crystal	system	theory	remark	ε∞ along a	b-axis optical permittivity	optical dielectric constant along the c axis
anatase TiO2 with 1 Zr for Ti in 16 formula units	stress-free, space group P-4m2, the ideal anatase cell's axes a ≤ b	PBEsol	the same calculation in PBEsol on the r2SCAN+rVV10 structure missed its lab check	6.69	6.69	6.12
perovskite-type CaTiO3 with 1 Mg on the Ti sublattice and 1 vacancy on the O sublattice per 8 formula units	lowest arrangement found, stress-free, space group P1, pseudocubic axes a ≤ b ≤ c	PBEsol	the same calculation in PBEsol on the r2SCAN+rVV10 structure missed its lab check	5.60	5.62	5.58
TiO2 in its rutile form	(100) film at +3% biaxial strain, space group Pnn2, the ideal rutile cell's axes	PBEsol on r2SCAN+rVV10 geometries	this method missed its lab check	7.11	7.60	8.28
RP-phase Ba3Zr2O7	(001) film at +2% biaxial strain, space group Cmcm, the ideal Ruddlesden-Popper cell's axes a ≤ b	PBEsol	the same calculation in PBEsol on the r2SCAN+rVV10 structure missed its lab check	4.64	4.64	4.72
anatase TiO2 with 7 Sn for Ti in 8 formula units	one quasi-random cell, stress-free, space group P-42m, the ideal anatase cell's axes a ≤ b	PBEsol	the same calculation in PBEsol on the r2SCAN+rVV10 structure missed its lab check	4.39	4.39	4.46
SrZrO3 (perovskite)	stress-free, space group Pnma, pseudocubic axes a ≤ b ≤ c	PBEsol on r2SCAN+rVV10 geometries	this method missed its lab check	4.65	4.68	4.68
perovskite SrTiO3 with 1 Si for Ti in 4 formula units	stress-free, space group P4/m, pseudocubic axes a ≤ b ≤ c	PBEsol on r2SCAN+rVV10 geometries	this method missed its lab check	5.78	5.78	5.72
RP-phase Sr5Ti4O13	(001) film clamped to the lattice of SrVO3, space group Ccce, the ideal Ruddlesden-Popper cell's axes a ≤ b	LDA	the same calculation in PBEsol on the r2SCAN+rVV10 structure missed its lab check	5.93	5.93	5.63
perovskite BaTiO3	(001) film at -3% biaxial strain, space group P4mm, pseudocubic axes a ≤ b	PBEsol	the same calculation in PBEsol on the r2SCAN+rVV10 structure missed its lab check	6.23	6.23	5.28
rutile TiO2 codoped with 4 Ga_Ti and 4 Ta_Ti per 8 f.u.	lowest arrangement found, stress-free, space group P-421m, the ideal rutile cell's axes a ≤ b	PBEsol on r2SCAN+rVV10 geometries	this method missed its lab check	5.10	5.10	5.45
perovskite superlattice with SrTiO3 and CaHfO3 layered parallel to the (110) plane	1 and 1 cation planes in turn, stress-free, space group Ccc2, pseudocubic axes a ≤ b	LDA	the same calculation in PBEsol on the r2SCAN+rVV10 structure missed its lab check	5.04	5.04	4.80
CaHfO3 (perovskite)	stress-free, space group Pnma, pseudocubic axes a ≤ b ≤ c	LDA	the same calculation in PBEsol on the r2SCAN+rVV10 structure missed its lab check	4.42	4.50	4.50
SrTiO3 (perovskite)	(110) film clamped to the lattice of SrVO3, space group Imm2, pseudocubic axes a ≤ b	PBEsol	the same calculation in PBEsol on the r2SCAN+rVV10 structure missed its lab check	6.26	6.27	6.30
perovskite CaTiO3:La,Al (2 La_Ca + 2 Al_Ti per 8 f.u.)	one quasi-random cell, stress-free, space group P1, pseudocubic axes a ≤ b ≤ c	PBEsol	the same calculation in PBEsol on the r2SCAN+rVV10 structure missed its lab check	5.64	5.63	5.71
perovskite SrTiO3:La,Al (1 La_Sr + 1 Al_Ti per 4 f.u.)	lowest arrangement found, (001) film at -1% biaxial strain, space group P2, pseudocubic axes a ≤ b	PBEsol on r2SCAN+rVV10 geometries	this method missed its lab check; for one orientation of the dopants	5.66	5.79	5.70
Al-substituted rutile TiO2 with interstitial hydrogen (8-f.u. supercell, 2 Al_Ti, 2 H_i)	lowest arrangement found, stress-free, space group P1, the ideal rutile cell's axes a ≤ b	r2SCAN+rVV10	not checked against measurements; from finite fields, so perhaps 2-3% low	4.97	5.07	5.92